Computed values

formula, space group, case, method, remark, result
GaP0.923N0.077, F-43m, random alloy, r²SCAN, -, mean atomic volume 19 Å^3/atom
MgSO4, Cmcm, "C on O's site, site 8f at 0 0.25 0.06", HSE06, -, (2-/1-) CTL above the VBM 5.28 eV; (2-/1-) CTL below the CBM 2.50 eV
ScPdGa2 intermetallic, "Cmcm, orthorhombic", "(010) surface, outermost layer Sc, subsurface 2 Ga", r²SCAN, -, isotropic surface stress f (tensile positive) 0.6 N/m
tin telluride (Sn5Te6), "R-3m, rhombohedral", "(10-11) surface, outermost layer a half-occupied layer of Sn, subsurface Te, Te, Sn, Te and Sn", r2SCAN+rVV10, -, E_surf 0.5 J/m²
monoclinic HfO2, "P2_1/c, monoclinic", S on the O site paired with S on the O site, HSE06, S_O–S_O(+6) may not be converged; the host may rearrange around S_O–S_O(+6); a level of S_O–S_O may be missing, (4+/6+) CTL above the VBM 1.26 eV; (4+/6+) CTL below the CBM 4.42 eV
N12 P6 Se1 Zn4 (110), "I-43m, cubic", "outermost layer a half-occupied layer of P, subsurface 2 N", r²SCAN, -, outward displacement of the outermost P atoms relative to the slab centre 0.07 Å
barium neodymium platinum oxide (BaNd2PtO5), "P4/mbm, tetragonal", "(100) surface, outermost layer Nd, subsurface 2 O, from the bulk band edges", r²SCAN, "The ionisation energy lies outside the usual range, so it may be wrong; 4f levels left out", EA -1.4 eV
ordered GeSe0.875S0.125, "P-1, triclinic", "Se vacancy, Wyck. 2i, x/a = 0.39, y/b = 0.41, z/c = 0.65", DD-RSH-CAM, further charges may be stable, (0/2+) CTL above the VBM 0.57 eV; (0/2+) CTL below the CBM 0.84 eV
C-type Lu2Si2O7, -, "N on the O site, Wyckoff position 2c at (0, 0, 0.5)", HSE06, -, luminescence band width at 300 K for capture of an electron by the defect with charge 0 0.82 eV
rock-salt ScN, -, Zr on the Sc site, r2SCAN with HSE06 band edges, "further charges may be stable; Its formation energy is below zero at every Fermi level, so either the crystal takes up this defect in bulk, or a competing phase that would limit it isn't listed", (0/1+) CTL above the VBM 0.92 eV; donor ionization energy (0/1+) 0.00 eV
Mo, -, Mo-vacancy-assisted migration of Mo-site Ga, r²SCAN, -, Em (3D) 1.61 eV; highest TS energy among impurity hops 0.45 eV; activation energy for diffusion (Ea) 4.38 eV; formation energy of a vacancy 3.07 eV; solute–vacancy pair binding energy (negative = repulsive) 0.30 eV
magnesium cadmium zinc telluride (MgCd2ZnTe4), "I-4, tetragonal", "Tm on the Cd site, Wyckoff position 2c at (0, 0.5, 0.25)", HSE06, 4f levels left out, (0/1+) CTL above the VBM 2.12 eV; donor ionization energy (0/1+) 0.02 eV
β-Zr2N2S (10-10), -, "outermost layer a half-occupied layer of S, subsurface ZrN", r²SCAN, -, calculated surface gap 0.90 eV
C3H4KN7O (001), "P2_1, monoclinic", "outermost layer H, subsurface HNO, from the bulk band edges", r2SCAN+rVV10, -, valence band maximum below the vacuum level 6.7 eV
Fr3 Lu1 O8 P2, "P-3m1, trigonal", "Fr vacancy, Wyckoff 2d, x = 1/3, y = 2/3, z = 0.23", r2SCAN with HSE06 band edges, further charges may be stable, unpaired electron number in the q = 0 state 1; unpaired electron number in the q = -1 state 0.00
ZnBeTe2, Pmn21, "(010) surface, ending in ZnTe over BeTe", r2SCAN+rVV10, -, outward displacement of the outermost Te atoms relative to the slab centre 0.22 Å; outward displacement of the outermost Zn atoms relative to the slab centre -0.49 Å